Simulation summary

V3GaO6 (R3); MACE-MPA-0 (machine-learned potential) (remark: doubtful; without LO-TO splitting); top zone-centre optical mode 725 cm⁻¹